Simulation summary

Q: What does ωB97M-V//ωB97X-D3(BJ) give for e + PBr3 → Br + PBr2+ + 2e (dissociative ionization, gas phase) (remark: not checked against measurements)?
A: The thermodynamic energy threshold E_thr at 0 K is 10.90 eV.

Q: What does harmonic transition-state theory on rev-vdW-DF2 give for the H-transfer step from adsorbed SiH3 to the Mo(321) surface, SiH3* → SiH2* + H* (remark: this method missed its lab check on barriers)?
A: The log10 of the forward rate constant in s⁻¹ at 200 °C is 12.8, the log10 of the forward rate constant in s⁻¹ at 300 °C is 12.9, the log10 of the forward rate constant in s⁻¹ at 400 °C is 13.0 and the log10 of the reverse rate constant in s⁻¹ at 300 °C, per site at unit coverages is 8.3.

Task: estimate the RPBE-D3//r²SCAN+rVV10 result for SiMe3(NMe2) adsorbed on Si(110), with one H on each top Si atom (coverage 0.80 per nm², intact) (remark: not checked against measurements).
Answer: adsorption energy (negative if bound) -0.43 eV

Q: What does hybrid DFT (HSE06) give for Ti on Si's site in beta-Si3N4 (space group P63/m) (charge -2, spin 1, about Cs symmetry, nucleus: Si with 4 N at 1.64 to 1.77 Å, 2.97 Å from the atom with the most spin, mean of 2 alike) (remark: the isotropic part lacks core polarization)?
A: The smallest-magnitude principal value of the ²⁹Si hyperfine tensor is -6.08 MHz, the ²⁹Si hyperfine parameter A_2 (principal values ordered by magnitude) is -6.89 MHz and the ²⁹Si principal hyperfine coupling constant of largest magnitude is -9.01 MHz.

Task: estimate the r²SCAN on r²SCAN+rVV10 geometries result for intact adsorbed ZrCp(NMe2)3 on pristine surface of amorphous InGaZnO4 (coverage 0.86 per nm²) (remark: one small patch, and a learned potential made the glass; at best metastable, as a reacted form is lower).
Answer: change in the vacuum energy level from the adsorbate-free to the adsorbate-covered surface -1.35 eV

Q: What does transition-state theory on optB88-vdW//r²SCAN+rVV10 give for the reaction O-H* + Ru(acac)3 → O-Ru(acac)2* + Hacac (Ru(acac)3 = tris(acetylacetonato)ruthenium) at a full inhibitor layer of (dimethylamino)trimethylsilane (bound by SiMe3(NMe2) + H* → SiC3H9* + C2H7N; 0.7 per nm²) on methylated a-SiO2 (SiOCH model) with 2.8 Si-CH3 and 1.4 OH per nm² (1.45 nm² cell, gas at 10 Pa) (remark: not checked against measurements; an unconfirmed saddle; one patch of a glass that a learned potential made; the slab may have a lower form; with estimated vibrations)?
A: The log10(k_−1/s⁻¹) for the reverse step at 250 °C is 12.1 and the log10 of the reaction probability at 250 °C is -14.1.

Q: What does RPBE//r²SCAN+rVV10 give for the reaction AlI3* → Al vacancy + AlI3(g) at a top Al atom (originally bonded to 2 O and 2 F) on amorphous Al2O3 surface with an F coverage of 7.2 nm⁻² (1.11 nm² cell) (remark: not checked against measurements; a state may be metastable; one patch of a glass that a learned potential made; the surface is metastable, as it has a lower form)?
A: The E_des of the etch product is 0.35 eV.

Task: estimate the rev-vdW-DF2 result for CCHCHC(O)CHC_ads on rhodium (111).
Answer: Bader net charge Q_ads -0.94 e, work function change upon adsorption at one adsorbate per 1.01 nm² -0.48 eV and ω_max of the adsorbate (harmonic) 3068 cm^-1

Q: What does transition-state theory on r²SCAN+rVV10 give for WCl5 adsorbed on a full inhibitor layer of butanethiol (bound by BuSH → C4H9S* + ½ H2; 5.6 per nm²), less one molecule per cell, on bare TiN(100) (1.78 nm² cell, gas at 10 Pa) (remark: not checked against measurements; its electronic state is in doubt; the reference layer relaxed to a lower form; with estimated vibrations)?
A: The lg θ_eq for molecular adsorption at 400 °C, with no reactions considered is -8.2.

Task: estimate the DFT (PBEsol) result for the fcc-Cu(111)/bcc-Ta(110) (4 ML)/fcc-Cu(111) junction (listed from the bottom up, matched at 14:10:14 surface cells, strained by up to 2.1%, each crystal's close-packed rows turned from the last one's by 9° then 9°, the two leads twinned) (remark: the same calculation in r2SCAN missed its lab check; an idealized interface).
Answer: W_ad (Ta/upper Cu) 3.61 J m-2

Task: estimate the a mean-field microkinetic model on r²SCAN+rVV10//rev-vdW-DF2 (worse than guessing on published processes) result for (EtCp)Ir(CO)₂-based thermal ALD growth of Ir on the Ir(111) substrate with HI and then H2 as reactants (doses: 10 Pa for 2 s then 100 Pa for 10 s then 100 Pa for 10 s, with 5 s purges) (remark: this model missed its lab check; the precursor already loosens a ligand as it lands; the model has no sink for the precursor's carbon, so any that stays limits growth; no growth of Ir, with solid C favoured; that may be false, as this functional puts deposition too far uphill).
Answer: net GPC (Ir, 200 °C) 0.0053 atoms/nm²

Task: estimate the optB88-vdW//rev-vdW-DF2 result for the splitting of surface-bound SiHI into surface-bound SiI and one hydrogen adatom on the nickel/silicon-terminated (010) face of NiSi (b the shortest axis, c the longest) (remark: the same calculation in rev-vdW-DF2 missed its lab check).
Answer: E_a from the adsorbed reactant 0.47 eV